DFT results

RPBE run on isolated Sn(ads) at step B (triangular microfacet) of Au(111) (remark: the same calculation in r2SCAN+rVV10 missed its lab check on barriers) finished: hopping barrier on the upper terrace = 0.061 eV, hopping barrier along the step's foot = 0.224 eV, barrier for descending the step by a hop, from its upper edge = 0.368 eV, Ehrlich-Schwoebel barrier by a hop (descent saddle less terrace saddle) = 0.272 eV, barrier for descending the step by exchange, from its upper edge = 0.064 eV, Ehrlich-Schwoebel barrier by exchange (descent saddle less terrace saddle) = -0.032 eV
rev-vdW-DF2 run on surface reaction Mo((CH3)3CN)2(N(CH3)2)2* -> Mo((CH3)3CN)2(CH3NCH2)(N(CH3)2)* + H* on CO/Mo(110) at 4.6 CO per nm², 1.75 nm² cell (remark: this method missed its lab check on clean surfaces' barriers) finished: activation barrier from the adsorbed reactant = 0.44 eV, energy of the transition state less that on the clean surface, both relative to the gas = 0.01 eV
r2SCAN run on amorphous oxide with a metal composition of In:Ga:Zn = 3:1:1, In atom (bonded to 5 O at 2.00 to 2.23 Å), defect-free, quenched sample 6 (remark: such values missed their lab check, which had only other elements; a learned potential made the glass) finished: quadrupole coupling C_Q of ¹¹⁵In = -278 MHz, field-gradient asymmetry η = 0.62
HISS run on zinc-blende Si0.5Ge0.5, phosphorus-for-germanium substitution next to a germanium vacancy, an ordered alloy, net spin 1 μB at charge 0 and 0 μB at charge -1 (remark: the same atoms are lower as another defect; it has rearranged away from the named sites; this method missed its lab check) finished: transition level above valence band (0/-1) = 0.82 eV, transition level below conduction band (0/-1) = 0.53 eV
rev-vdW-DF2//r²SCAN+rVV10 run on otherwise uncovered AlN(11-20), reaction NH3(g) + Cl* → NH2* + HCl(g) (exchange with a surface group; the molecule's H atom bonds to the surface group's Cl atom, and the rest of the molecule stays on the surface) at a surface Al atom, a neighbouring N bears H, 1.07 nm² cell (remark: not checked against measurements; a lower path may exist; no saddle was found) finished: activation barrier (from the adsorbed state) = 2.58 eV
HSE06 run on 4H-SiC (P63mc), Mg on Si's site next to Sc on Si's site, 4H polytype, charge -1, spin 1, on the hexagonal site of Si and the quasi-cubic site of Si, about C1 symmetry, nucleus: Si with 4 C at 1.81 to 1.89 Å, 1.81 Å from the atom with the most spin (remark: the ground state is unsure; the isotropic part lacks core polarization) finished: principal ²⁹Si hyperfine value (smallest in size) = 13.3 MHz, principal ²⁹Si hyperfine value (middle in size) = 13.7 MHz, principal ²⁹Si hyperfine value (largest in size) = 14.3 MHz
r²SCAN ΔSCF on HSE06 geometries run on pseudomorphic Al0.25Ga0.75As/GaAs(001), As atom (bonded to 1 Al at 2.43 Å and 3 Ga at 2.45 to 2.46 Å; 4.0 Å from the defect's centre; 4.9 Å into the Al0.25Ga0.75As from the interface) at Ga on As's site (charge 0; spin moment 2 μB; 4.9 Å into the Al0.25Ga0.75As from the interface) in a stack (remark: atoms' shifts narrowly missed their lab check; one small model of the interface; the alloy is an ordered stand-in; the mean of any spin-split line) finished: core-level As 3d binding-energy shift (relative to the same atom without the defect) = -0.17 eV
LDA run on 8-formula-unit perovskite SrZrO3 cell containing 2 Er in place of Zr and 1 vacant O site, lowest arrangement found, stress-free, space group Pm, pseudocubic axes a ≤ b ≤ c (remark: not checked against measurements; includes local shifts around the defects) finished: mean polar displacement of Zr along a = 0.000 Å, mean polar displacement of Zr along b = 0.026 Å, mean polar displacement of Zr along c = 0.027 Å